crystal, case, method, remark, stable charge state at the VBM of amorphous InGaZnO4 [e], stable charge state at the CBM of amorphous InGaZnO4 [e]
"near-interface oxygen vacancy in a-SiO2/a-InGaZnO4, structural model 2", "d = 0.4 Å from interface 1 into a-SiO2, first shell 2 In / 1 Si", HISS, one site in one model; shallow levels aren't counted; includes a wider rearrangement of the stack, 2, 0.00
O vacancy with added N near the amorphous Al2O3/amorphous InGaZnO4 interface, at a depth of 2.4 Å in amorphous InGaZnO4 from interface 1, HISS, one site in one model; shallow levels aren't counted; a nearby site is lower; a lower state of another sort isn't counted; includes a wider rearrangement of the stack; its depth differs with its charge, 3, -1